Computed values

Within LAK on r2SCAN geometries, an In atom (bonded to 4 O at 2.01 to 2.08 Å) in a-InZnO (In:Zn = 1:2) (non-defective cell, melt-quench realization 5) (remark: such values missed their lab check, which had only other elements; a learned potential made the glass) is found to have a C_Q(¹¹⁵In) of 156 MHz.

Within r2SCAN meta-GGA, an In atom (bonded to 5 O; 3.42 Å from the defect) at an O vacancy with one H 2.7 Å away (charge -1; as H on metal; the missing O was bonded to 2 In and 2 Zn; the metals nearest to the vacant site are In at 1.7 Å, Zn at 1.9 Å, In at 2.0 Å, Zn at 2.7 Å and Ga at 3.6 Å) in amorphous 5:1:6 indium-gallium-zinc oxide (remark: such values missed their lab check, which had only other elements; a learned potential made the glass; it may ionize in a larger cell; metals trap two of the electrons, and in HSE06 such forms are almost never as stable as charge +1) is found to have a C_Q(¹¹⁵In) of 184 MHz and an EFG asymmetry parameter η of 0.70.

Within HSE06 on r2SCAN geometries, an In atom (bonded to 5 O; 3.55 Å from the defect) at an O vacancy holding one H (charge +1; as H on metal; the missing O was bonded to 2 In and 2 Zn; nearest metals Zn at 1.8 Å, In at 2.2 Å, In at 2.2 Å, Zn at 2.9 Å and Zn at 3.5 Å) in amorphous 5:1:3 indium-gallium-zinc oxide (remark: such values missed their lab check, which had only other elements; a learned potential made the glass) is found to have a C_Q(¹¹⁵In) of -167 MHz.

An In atom (bonded to 5 O; 3.73 Å from the defect) at an O vacancy (charge +2; the missing O was bonded to 4 In; nearest metals In at 2.0 Å, In at 2.3 Å, In at 2.5 Å, In at 2.6 Å and In at 3.1 Å) in amorphous 4:1:1 indium-gallium-zinc oxide was studied in r2SCAN meta-GGA (remark: such values missed their lab check, which had only other elements; a learned potential made the glass; includes a lasting rearrangement of the glass), where its C_Q(¹¹⁵In) equals -78 MHz and its EFG asymmetry parameter η equals 0.21.